Simulation summary

Crystal  Space group  Functional  Result
trigonal SrNpTaO₆  P3̄1c  r2SCAN meta-GGA  magnetisation 0.17 T
trigonal K₃Li₂GaF₉  P3̄m1  r2SCAN meta-GGA  magnetisation 0.063 T; spin polarisation at Fermi level -100 %
Cs2SrNpO6  Fm-3m  r2SCAN meta-GGA  magnetisation 0.063 T; spin polarisation at Fermi level -100 %
monoclinic CeCrBO₅  C2/c  r²SCAN+U  magnetisation 0.42 T
triclinic Cu₃(P₂O₇)₂  P1̄  r2SCAN meta-GGA  magnetisation 0.048 T
rhombohedral CsIn₂NpBr₆  R3  r²SCAN+rVV10  magnetisation 0.12 T
cubic Li₄SrCu₃F₁₂  Im3̄  r²SCAN+U  magnetisation 0.17 T
La3ScMg2  Cmmm  r2SCAN meta-GGA  magnetisation 0.016 T; spin polarisation at Fermi level 6 %